Formula  Space group  Functional  Result
RbNb$_2$PS$_{10}$  Pc  DFT (r2SCAN)  mean electron effective mass 7.80 m_e
Ca$_2$GaGe  Amm2  DFT (r2SCAN)  nearest neighbours (Ga–Ge) 2.59 Å; nearest neighbours (Ca–Ge) 3.12 Å; nearest neighbours (Ca–Ga) 3.13 Å